Calculated properties

SrBi2O6 [#162], under 3 GPa pressure by PBE0 → calculated bandgap energy 3.56 eV [observed: SrBi2O6 (P-31m) at ambient pressure: optical gap = 2.0 eV (diffuse reflectance)]
Cs2AuBr [P4/mmm] by HSE06 → calculated bandgap energy 2.58 eV